DFT results

According to DFT-LDA, MnCuRbTe₂ (I4̄m2, No. 119) (-1.2% strain applied along the [001] axis) has a largest local magnetic moment (spin contribution) of 4.005 μB. At the HSE level, SrLaVO4 (Cmcm) shows a largest local magnetic moment (spin contribution) of 1.566 μB. At the optPBE-vdW level, InMnRh₂ (P4/mmm, No. 123) (magnetic ordering: UUD) shows a largest local magnetic moment (spin contribution) of 3.690 μB and an E − E(FM start) of 22.66 meV per Mn atom. According to DFT-LDA, SrMnCl4 (P2/m) (spins up-up-down) has a largest local magnetic moment (spin contribution) of 4.442 μB and an E − E(FM start) of -0.723 meV per Mn atom.